Calculated properties

alpha-quartz SiO2, O–O complex (O_i–O_i), net charge 0, spin quantum number 1, approx. C1 local symmetry
functional: PBEsol on HSE06 geometries
total oxygen spin population: 1.99 electrons
total silicon spin population: 0.01 electrons

B4 ZnO, Ru-for-Zn substitution (RuZn), spin-1/2 center with charge +3, near-Cs symmetry
functional: r2SCAN on HSE06 geometries
total oxygen spin population: 0.29 electrons
total ruthenium spin population: 0.67 electrons
total zinc spin population: 0.03 electrons